OH-terminated amorphous SiO$_{2}$ (4.1 OH nm⁻²), N atom (in H8NSi3; bonded to 3 Si) of the adsorbed product of the step O-H* + SiH3(NSi2H6) → O-SiH2(NSi2H6)* + H2, coverage = 0.69/nm2 | PBEsol ΔSCF on r2SCAN+rVV10 geometries (remark: not checked against measurements; one small patch, and a learned potential made the glass; the surface is metastable, as it has a lower form; the product may have lower forms) | N 1s core-level shift with respect to N bound to 3 Si atoms in gaseous SiH$_{3}$(NSi$_{2}$H$_{6}$) -0.32 eV